We ran r²SCAN on N on O's site with added H near the interface of amorphous Al2O3 on amorphous InGaZnO4 (2.7 Å into the amorphous Al2O3 from interface 1) (remark: one site in one model; a metastable level in HSE06; the glass itself may hold the carrier; the passivant doesn't stay bonded at the defect; includes a wider rearrangement of the stack; the same calculation in HSE06 missed its lab check) and found that its transition level above valence band of amorphous InGaZnO4 (+3/+2) is 1.16 eV and its transition level above valence band of amorphous InGaZnO4 (+2/+1) is 0.64 eV.